{"compound": "O3 adsorbed on bare C(100)-(2×1), symmetric-dimer reconstruction", "system": "coverage 0.99 per nm², intact", "method": "r2SCAN+rVV10", "remark": "a lower magnetic state wasn't used", "shortest O-C bond length between adsorbate and surface [Å]": 1.40, "largest change in O-O bond length on adsorption [Å]": 0.202}